Simulation summary

r²SCAN+rVV10 run on methylated amorphous SiO2 with 2.8 × 10¹⁴ Si-CH3/cm² and 1.4 × 10¹⁴ OH/cm² (SiOCH model), reaction Ru(tmm)(CO)3 → Ru(tmm)(CO)2* + CO (Ru(tmm)(CO)3 = tricarbonyl(trimethylenemethane)ruthenium) at a full inhibitor layer of (dimethylamino)dimethyl(3,3,3-trifluoropropyl)silane (bound by SiMe2(C2H4CF3)(NMe2) + H* → SiC5H10F3* + C2H7N; 0.7 per nm²), 1.45 nm² cell (remark: not checked against measurements; one patch of a glass that a learned potential made; the slab may have a lower form) finished: transition-state energy (relative to the separated reactants) = 1.34 eV, activation barrier (from the adsorbed state) = 1.94 eV, shift of the transition-state energy by the inhibitor (inhibited less uninhibited surface, each at its best site) = 0.14 eV, reaction energy (from the separated reactants to the adsorbed products) = 1.30 eV, reaction energy (from the separated reactants to the separated products) = 1.49 eV